First-principles data

orthorhombic W2C (No. 60), migration of the W vacancy, path: the easiest that leads in all three directions
functional: r2SCAN on a learned potential's paths
migration barrier in all three directions: 3.16 eV